Computed values

r²SCAN predicts that Ta4In (C2/m) has a formation energy of 0.0 eV/atom.

r²SCAN predicts that CaPt2Al3 (C2/m) has a density of 7.78 g/cm³, an energy above competing phases of 37 meV/atom, a cohesive energy of 5.04 eV/atom and a states at Fermi level of 0.33 per eV per atom.

r²SCAN predicts that Sc6FeCu5 (Immm) has a formation energy of -0.2 eV/atom.

r²SCAN predicts that the (11-20) surface of Ca3Cu8Sn4 (P6_3mc) has a work function of 3.5 eV.

r²SCAN predicts that CeMnRuGe2 (I-4m2) has a volume of 18 Å³/atom.

r²SCAN gives the (11-21) surface of ZrNiAl (P-62m) (remark: on the NiAl side of (11−21), next to Ni and Zr) an energy of H2's fragments side by side in r2SCAN of -1.73 eV.

HSE06 gives Mg2ZnO3 (P-3m1) (element: H) a mean binding energy of H in the voids of -0.11 eV, a swelling on filling with H of 38.7 % and a calculated band gap once filled with H of 4.09 eV.

r²SCAN predicts that MgHfRh2 (P4/mmm) has a volume of 16 Å³/atom.

r²SCAN predicts that Ca16RuSi7O32 (P1) has a calculated band gap of 1.5 eV.

r2SCAN+rVV10 predicts that the (11-22) surface of Y5Ge3C (P6_3/mcm) has a work function of 3.5 eV.

r²SCAN predicts that Li12Ag6In (R-3) has a shear modulus of 14 GPa and a Young's modulus of 38 GPa.

r²SCAN predicts that Ti16C5N3 (Cm) has a volume of 13 Å³/atom.